Calculated properties

Within PET-OMAD-S (machine-learned potential), Pd3In2S2 (space group R-3m) is found to have a shear modulus (Hill average) of 31.43 GPa, a Young's modulus (Hill average) of 83.43 GPa, an elastic constant C11 of 118.4 GPa, an elastic constant C12 of 63.72 GPa, an elastic constant C13 of 54.44 GPa and an elastic constant C33 of 143.7 GPa.